When a neutral Si-site vacancy in Ge$_{5}$Si [P$\bar{3}$m1] (36-atom cell, Ge-rich) is calculated with PET-OMat-S (machine-learned potential), the defect formation energy is 2.54 eV.
When a (001)-oriented slab of nickel monosilicide (about 8 Å thick) is calculated with DFT-PBE, the density of states within about 0.2 eV of the Fermi level is 0.477 states/eV per atom.
When a neutral Na-site vacancy in NaAgTe [P4/nmm] (24-atom cell, from the pure elements) is calculated with DFT-PBE, the defect formation energy is 1.71 eV.
We ran PBE+SOC on YScAs$_{2}$ (110) [P4/mmm] (11.2 Å film) and found that its density of states within about 0.2 eV of the Fermi level is 0.090 states/eV per atom.
We ran DFT-HSE06 on W$_{2}$MoSi$_{6}$ (001) [C222] (13.2 Å film) and found that its theoretical band gap is 0.00 eV.
We ran rSCAN on the (100) surface of HfTiO4 [I-4m2] (5.8 Å film) and found that its ionization energy is 6.95 eV.
We ran MACE-MPA-0 (machine-learned potential) on a freestanding sheet of Mo$_{4}$S$_{6}$TeSe and found that its energy of mixing from Mo2S3Se and Mo2S3Te as such sheets is 0.371 meV/atom.
We ran DFT (LDA) on a N dopant on an O site (site 1 of 3) in InAlO$_{3}$ [R3m] (8.33% N) and found that its net spin moment of the cell is 1 μB and its largest spin moment on one atom is 0.584 μB.